Calculated properties

When V2C (vanadium carbide) (space group P-3m1, no. 164) is calculated with linear response in r2SCAN, the total EPC strength is 0.18.